| Formula | Functional | Shear modulus μ [GPa] | Elastic modulus (E) [GPa] | observed |
|---|---|---|---|---|
| Na₂SO₄-II | r²SCAN | 24 | 62 | Na2SO4 (thenardite, Fddd): shear modulus = 22.3 GPa (single crystal, 298 K, isotropic average) |